First-principles data

## low-density amorphous InGaZnO4 (5.53 g/cm³), O atom (neighbours Zn at 1.95 Å (which has 3 O), Zn at 2.06 Å (4 O), In at 2.14 Å (6 O), In at 2.14 Å (5 O); 2.73 Å from the defect) at an O vacancy (charge +1; the missing O was bonded to 2 In, 1 Ga and 1 Zn; nearest metals Ga at 1.7 Å, Zn at 2.0 Å, In at 2.5 Å, In at 2.9 Å and Ga at 3.2 Å)
r2SCAN results
remark: not checked against measurements; a learned potential made the glass; this form is never the stable one in HSE06
¹⁷O isotropic hyperfine coupling constant: -55.2 MHz
smallest-magnitude principal value of the ¹⁷O hyperfine tensor: -45.7 MHz
principal value of A(¹⁷O) with the second-largest magnitude: -46.2 MHz
largest-magnitude ¹⁷O A-tensor principal component: -73.7 MHz